Calculated properties

r2SCAN gives CaIr4Ga2 (P42/mnm) a magnetic moment of 0.00 μB/atom. PBEsol gives TiCu2 intermetallic (No. 139) (remark: the magnetic order is undecided) a magnetic moment of 0.00 μB/atom. r2SCAN predicts that the palladium fluoride PdF4 (No. 146) has a magnetic moment of 0.00 μB/atom. r²SCAN+rVV10 gives the barium calcium magnesium phosphide Ba2CaMg3P4 (No. 132) a magnetic moment of 0.00 μB/atom. r2SCAN predicts that the lithium strontium osmium oxide Li2SrOs2O7 (No. 139) has a magnetic moment of 0.00 μB/atom. r2SCAN gives the scandium platinum silicide ScPt2Si (No. 63) a magnetic moment of 0.00 μB/atom. r2SCAN gives CoRhPd2Sn4 intermetallic (No. 6) a magnetic moment of 0.00 μB/atom. r2SCAN gives the barium yttrium titanium oxide Ba2YTi3O8 (No. 123) (remark: the magnetic order is undecided) a magnetic moment of 0.01 μB/atom.